At the SevenNet-0+D3(BJ) (machine-learned potential) level, SrLa2O2F4 [I4/mmm, #139] (remark: doubtful: the cell is unstable against strain in DFT) shows a bulk modulus K of 95 GPa.
According to HSE12s, GaAlSb2 [R3m, #160] (P = 2 GPa) has a computed direct gap E_g,dir of 1.187 eV.
According to PET-OMAD-S (machine-learned potential), In4As3Sb [P-4m2, #115] has an atomic volume of 29.8 A^3/atom.
According to HSE06, Al5Bi3Se3 [Pmm2, #25] has a computed direct gap E_g,dir of 0.606 eV.